Simulation summary

CaPt5As2 [Immm] by r2SCAN -> interband part of Im ε(ω) at a photon energy of 0.5 eV 69, interband part of Im ε(ω) at a photon energy of 0.75 eV 45, interband part of Im ε(ω) at a photon energy of 1 eV 29, interband part of Im ε(ω) at a photon energy of 1.25 eV 24, interband part of Im ε(ω) at a photon energy of 1.5 eV 21, interband part of Im ε(ω) at a photon energy of 2 eV 19
Ba1 Mg2 Zn9 [R-3m] by r2SCAN -> interband part of Im ε(ω) at a photon energy of 3 eV 11, interband part of Im ε(ω) at a photon energy of 5 eV 2.5
Ni2Si (dinickel silicide) [P-62m] by r2SCAN -> interband part of Im ε(ω) at a photon energy of 0.5 eV 30, interband part of Im ε(ω) at a photon energy of 0.75 eV 38, interband part of Im ε(ω) at a photon energy of 1 eV 41, interband part of Im ε(ω) at a photon energy of 1.25 eV 27, interband part of Im ε(ω) at a photon energy of 1.5 eV 23, interband part of Im ε(ω) at a photon energy of 2 eV 20
Sn2Se3 (tin sesquiselenide) [P-3m1] by r2SCAN+rVV10 -> interband part of Im ε(ω) at a photon energy of 3 eV 12, interband part of Im ε(ω) at a photon energy of 5 eV 10